DFT results

crystal & symmetry & system & method & remark & result \\
\hline
HgAlGaSe2 & C2/m & - & DFT-LDA & - & directionally averaged hole effective mass (harmonic mean) 0.245 m_e; enthalpy of mixing ΔH_mix from the C2/m end members HgGa2Se2 and HgAl2Se2 -15.09 meV atom⁻¹ \\
monoclinic MgCdI4 (magnesium cadmium iodide) & P2/m & - & DFT (r2SCAN) & - & directionally averaged hole effective mass (harmonic mean) 1.031 m_e \\
monoclinic MgV2O6 (magnesium vanadium oxide) & C2/m & - & DFT (PBEsol) & - & directionally averaged hole effective mass (harmonic mean) 3.374 m_e; ν_H 0.217; longitudinal acoustic velocity (polycrystalline average) 4.895 km/s; shear sound speed (polycrystalline) 2.943 km/s; elastic-constant Debye temperature T_D 410.4 K \\
CdZn4O5 & I-4 & - & WC & - & directionally averaged hole effective mass (harmonic mean) 0.266 m_e \\
monoclinic LaSeO3F & P2_1/m & - & TASK & - & directionally averaged hole effective mass (harmonic mean) 2.731 m_e \\
orthorhombic Sn3ZnO4 (tin zinc oxide) & Amm2 & atomically thin sheet, layer count 2 & BEEF-vdW & - & directionally averaged hole effective mass (harmonic mean) 1.209 m_e \\
monoclinic AgNCS & P2_1/m & - & rev-vdW-DF2 & doubtful & directionally averaged hole effective mass (harmonic mean) 0.690 m_e \\
Ga2Al2NP3 & R3m & - & r2SCAN+D3(BJ) & - & directionally averaged hole effective mass (harmonic mean) 0.289 m_e \\
RbKCdO2 & I4mm & - & r2SCAN-L & - & directionally averaged hole effective mass (harmonic mean) 2.368 m_e \\
InAl4AsPSb3 & Cm & - & DFT (r2SCAN) & doubtful & directionally averaged hole effective mass (harmonic mean) 0.222 m_e \\
monoclinic LiH4AsCO3 & P2_1/c & - & rVV10 & - & directionally averaged hole effective mass (harmonic mean) 5.036 m_e \\
monoclinic Mg2ZnCd2HgTe6 & Cm & - & DFT (r2SCAN) & - & directionally averaged hole effective mass (harmonic mean) 0.317 m_e; enthalpy of mixing ΔH_mix from the Cm end members Mg3Cd2HgTe6 and Zn3Cd2HgTe6 4.028 meV atom⁻¹ \\
cubic Na3NbSe4 (sodium niobium selenide) & I-43m & - & TASK & - & directionally averaged hole effective mass (harmonic mean) 0.757 m_e \\
orthorhombic SnO (tin oxide) & Pca2_1 & - & GLLB-SC & - & directionally averaged hole effective mass (harmonic mean) 0.861 m_e \\
SrB2C2 & I4/mcm & - & DFT (r2SCAN) & - & directionally averaged hole effective mass (harmonic mean) 0.517 m_e; modulus of rigidity (Hill average) 98.39 GPa; Young's modulus E in the Hill approximation 237.4 GPa; C11 380.6 GPa; C12 192.9 GPa; C13 23.40 GPa \\
monoclinic NbSe2Br2 & C2/m & - & MS1 & - & directionally averaged hole effective mass (harmonic mean) 1.877 m_e \\